[hybrid DFT (HSE06)] zinc-blende CdTe in F-43m, interstitial H, in its lowest form at each charge (remark: not checked against measurements): formation energy change ΔE_form at the VBM for defect charge -1 and a -1.5% hydrostatic change in cell volume = -2 meV, formation energy change ΔE_form at the VBM for defect charge -1 and a +1.5% hydrostatic change in cell volume = -4 meV, ΔEf at -2% biaxial strain in the (001) plane, lowest-energy defect orientation, q = -1, EF = E_VBM = -67 meV, ΔEf at +2% biaxial strain in the (001) plane, lowest-energy defect orientation, q = -1, EF = E_VBM = -98 meV, formation enthalpy change of the defect in charge state -1 with uniaxial loading along [110] to -1% strain, preferred orientation, Fermi energy at the valence-band edge = -58 meV, formation enthalpy change of the defect in charge state -1 with uniaxial loading along [110] to +1% strain, preferred orientation, Fermi energy at the valence-band edge = -35 meV
[DFT (r2SCAN)] GaN in P63mc, wurtzite structure, in compression along [2-1-10], other stresses relaxed: frequency of the softest non-translational phonon mode in a small supercell under 10% compressive strain (negative values denote imaginary modes) = 2.84 THz, frequency of the softest non-translational phonon mode in a small supercell under 14% compressive strain (negative values denote imaginary modes) = 2.63 THz
[DFT-PBEsol] perovskite-phase SrZrO3, coherent (001) layer, biaxial misfit strain um = +2%, single Pnma domain, pseudo-cubic axes ordered a ≤ b, strain-clamped response at 0 K (remark: not checked against measurements): smallest principal static dielectric constant εs,min = 34.6, intermediate principal static dielectric constant = 46.9, largest principal static dielectric constant = 61.5
[RPBE//r2SCAN+rVV10] otherwise H-terminated Si(001)-2×1 with +1.5% in-plane strain, reaction Cl* + H* → HCl(g) (recombinative desorption) at the two atoms of one dimer (Si-Cl and Si-H), 2.44 nm² slab cell (remark: r2SCAN+rVV10 missed its lab check on barriers; a bare dimer is flat rather than buckled in some state; no saddle was found; on this stretched face a flat dimer may be lower): reaction barrier = 2.52 eV
[DFT (r2SCAN)] a-InGaZnO4 (low density, 5.24 g/cc), O atom (bonded to 2 In and 1 Zn at 1.92 to 2.13 Å), quenched structure 4, no defects (remark: such values missed their lab check; a learned potential made the glass): ¹⁷O QCC (C_Q) = 6.19 MHz, ηQ = 0.15
[hybrid DFT (HSE06)] monoclinic ZrO2 in P2_1/c, point defect Ti_Zr, charge +1, spin 1/2, about C1 symmetry, nucleus: Zr with 7 O at 2.04 to 2.26 Å, 2.26 Å from the atom with the most spin (remark: hardly checked against measurements for such a metal; a lower, rearranged state exists; the isotropic part is numerically unsure by about 3 MHz; the isotropic part lacks core polarization): isotropic hyperfine parameter a for zirconium-91 = 8.30 MHz
[PBE0-D3(BJ)//ωB97X-D3(BJ)] gaseous WCl2, name: tungsten dichloride (remark: not checked against measurements; a ground state's spin is unsure): ionization energy without geometry relaxation = 8.29 eV, AIE = 8.02 eV, vertical electron affinity EA_v = 1.59 eV, adiabatic electron affinity = 1.78 eV, vertical detachment energy of the anion = 1.83 eV
[transition-state theory on optB88-vdW//r2SCAN+rVV10] amorphous SiO2 with 4.1 OH/nm², reaction O-[C4H12NSi]* + Hf(OtBu)4 → O-Hf(OtBu)3* + [C4H12NSi]OtBu (Hf(OtBu)4 = tetrakis(tert-butoxo)hafnium) at a full inhibitor layer of bis(dimethylamino)dimethylsilane (bound by SiMe2(NMe2)2 + H* → SiC4H12N* + C2H7N; 2.1 per nm²), lateral cell area 1.45 nm², under 10 Pa of gas (remark: not checked against measurements; crowded by its periodic images; one patch of a glass that a learned potential made; the slab has a lower form; with estimated vibrations): log10 of the first-order rate constant for reaction of the adsorbed species, in s⁻¹, at 250 °C = -18.9
[rev-vdW-DF2] the reaction CH3N(C)CH* → CH3NC* + CH* on Co(0001) (remark: not checked against measurements): reaction energy with each species adsorbed separately = -0.52 eV
[r2SCAN+rVV10] Hf0.5Zr0.5O2 in the polar orthorhombic phase (space group Pca2_1, No. 29) with uncompensated V_O on 4.69% of O sites, no applied stress, random alloy modelled by one Hf16Zr16O61 SQS, single-domain, axis convention: 1 the longest axis, 3 parallel to P on the fluorite-referenced branch (remark: not checked against measurements): elastic stiffness coefficient c44 (Voigt notation) = 92 GPa, elastic stiffness coefficient c55 (Voigt notation) = 95 GPa, elastic stiffness coefficient c66 (Voigt notation) = 134 GPa
[ωB97M-V//ωB97X-D3(BJ)] gas-phase fragmentation of SiH2Br⁺ to H⁺ and neutral SiHBr (remark: not checked against measurements): 0 K dissociation energy = 8.14 eV
[rev-vdW-DF2] SiH3/C54-TiSi2(131) adlayer (Si/Ti-terminated substrate, axes a < b < c), simulation cell of 1.11 nm² in the surface plane (remark: at best metastable in rev-vdW-DF2): Φ at 7.2 adsorbates per nm² = 4.61 eV, layer-averaged Bader charge of the adsorbates at a surface density of 7.2 nm⁻² = -0.21 e
[r2SCAN ΔSCF] amorphous InGaZnO_x (In/Ga/Zn molar ratio 3/1/1), O atom (neighbours In at 2.09 Å (which has 5 O), In at 2.12 Å (5 O), In at 2.12 Å (5 O); 2.35 Å from the defect) at an O vacancy (charge 0; the missing O was bonded to 3 In and 1 Ga; nearest metals In at 1.7 Å, Ga at 1.7 Å, In at 2.6 Å, In at 2.8 Å and In at 3.5 Å) (remark: not checked against measurements; a learned potential made the glass): core-electron binding energy shift ΔCEBE of O 1s from the O mean in the defect-free film = -0.21 eV
[harmonic transition-state theory on r2SCAN+rVV10//rev-vdW-DF2] NH3* + F* → NH2* + HF* on CoAl(110) (Al/Co termination) (remark: the same calculation in rev-vdW-DF2 missed its lab check on barriers; the slab's lower magnetic state isn't used): log10 kb (s⁻¹ per site, unit coverages) at 300 °C = 10.1
[PBEsol on rescaled r2SCAN geometries] CoSi in P2_13, isolated 1.1 nm thick (100) slab, 20 atomic planes, top and bottom both Co/Si-terminated, each 0.87 Å from the next Co/Si layer inward as cut, ordered overlayer of 5.2 F adatoms per nm² on the upper surface (remark: this method missed its lab check on elements' work functions): mean work function φ (upper and lower surfaces) = 5.33 eV
[DFT-PBEsol] CuAl in C2/m, antisite mixing between the sublattices, long-range order parameter S = 0.76, with 1 fully ordered and 0 fully disordered: ρ_calc = 5.45 g/cm³, ΔV/V0 vs. the defect-free crystal with equal site count (uncertainty ≥ 0.5 percentage points) = 1.3 %
[LC-ωPBE-D3(BJ)/SMD//B3LYP-D4] the aqueous cleavage of the Y-O bond of Y(OH)F(H2O)-OY(OH)2(H2O) (a cluster model of Y2O3) by H3PO4, 3 further explicit waters, etchant at 1 mol/L, a path on which the metal first binds the new group (remark: this method missed its lab check; the vibrations don't confirm a saddle; the metal has fewer neighbors than in many solids, so may react far more easily than its film; the metal may hold too few waters; ωB97M-V's barriers on metals are below measured ones; forms with a further bridge, which can be much lower, were left out): free energy of activation ΔG_act (25 °C, max. rise from reactants or any prior minimum) = 29.4 kJ mol⁻¹, log10 of the per-bond transition state theory rate in s⁻¹ at 25 °C in 1 M etchant = 7.6
[hybrid DFT (HSE06)] interstitial O2 in a-InGaZnO with In:Ga:Zn = 5:1:6, EF at the conduction band minimum, O2 gas reservoir, average for sites adjoining voids (remark: a learned potential made the glass; not checked against measurements, and a related check on crystals missed; without dispersion): defect formation energy E^f[X^q] for q = 0 = 1.25 eV, defect formation energy E^f[X^q] for q = -1 = 0.58 eV, defect formation energy E^f[X^q] for q = -2 = 0.32 eV
[r2SCAN+rVV10//rev-vdW-DF2] ethylcyclopentadienyl (EtCp) adlayer on Rh(211), simulation cell of 1.07 nm² in the surface plane (remark: not checked against measurements; the slab's lower magnetic state isn't used): average formation energy per adsorbed species at 0.9 per square nanometre, relative to CH4 and H2 in the gas phase = 4.97 eV, average formation energy per adsorbed species at 1.9 per square nanometre, relative to CH4 and H2 in the gas phase = 5.03 eV, average formation energy per adsorbed species at 2.8 per square nanometre, relative to CH4 and H2 in the gas phase = 5.38 eV, average formation energy per adsorbed species at 3.7 per square nanometre, relative to CH4 and H2 in the gas phase = 6.06 eV
[optB88-vdW//r2SCAN+rVV10] amorphous Ta2O5 with 4.7 OH/nm², reaction SiMe3(NMe2) → SiMe3* + NMe2* (SiMe3(NMe2) = (dimethylamino)trimethylsilane), lateral cell area: 1.27 nm² (remark: r2SCAN+rVV10 missed its lab check on barriers; one patch of a glass that a learned potential made; the slab has a lower form): activation energy Ea referenced to the adsorbed state = 0.87 eV, apparent barrier (transition state vs. separated reactants) = -0.53 eV
[transition-state theory on r2SCAN+rVV10] amorphous HfO2 with 6.7 OH per nm², reaction O-[C5H13O2Si]* + Hf(NMe2)4 → O-Hf(NMe2)3* + [C5H13O2Si]NMe2* (Hf(NMe2)4 = tetrakis(dimethylamido)hafnium) at a full inhibitor layer of trimethoxy(propyl)silane (bound by Si(nPr)(OMe)3 + H* → SiC5H13O2* + CH4O; 2.5 per nm²), less one molecule per cell,, 1.19 nm² cell, gas at 10 Pa (remark: not checked against measurements; a by-product's leaving isn't counted; from a constrained structure, not a true saddle; one patch of a glass that a learned potential made; other bonds change too; the product can fall back, so it assumes a further step that takes 1 s; the true top may be higher; with estimated vibrations): log10 of the net rate per site in s⁻¹ at 150 °C, ignoring competing reactions = -20.7, log10 of the net rate per site in s⁻¹ at 250 °C, ignoring competing reactions = -20.7, log10 of the net rate per site in s⁻¹ at 350 °C, ignoring competing reactions = -20.7
[DFT (LDA)] wurtzite ZnO with Na on 8.33% of the cation sites and Al on 8.33% of the cation sites, stress-free, one quasi-random Zn40Na4Al4O48 cell, single domain (remark: the same calculation in r2SCAN+rVV10 missed its lab check): piezoelectric charge constant d33 = 13.9 pm/V, piezoelectric charge constant d31 = -6.5 pm/V, piezoelectric charge constant d15 = -13.3 pm/V, piezoelectric strain coefficient d33,f of a laterally clamped film, along c = 6.74 pm/V
[r2SCAN with semicore states] amorphous InGaZnO_x (In/Ga/Zn molar ratio 2/2/1), Ga atom (bonded to 4 O at 1.80 to 1.89 Å) (the lower in coupling of 2 such), quenched structure 2, no defects (remark: such values missed their lab check; a learned potential made the glass): nuclear quadrupole coupling constant C_Q of ⁷¹Ga = -26.4 MHz
[rev-vdW-DF2] the reaction SiH3OCH(CH2N(CH3)2)(CH3)* → dmap* + SiH3* on Ni-terminated δ-Ni2Si(100) (axes b < a < c), dmap: 1-dimethylamino-2-propoxide (remark: this method missed its lab check; it probably has a faster way to split): ETS − EIS, with the adsorbed reactant as initial state = 1.50 eV, transition-state energy referenced to the vapor-phase reactant = -1.59 eV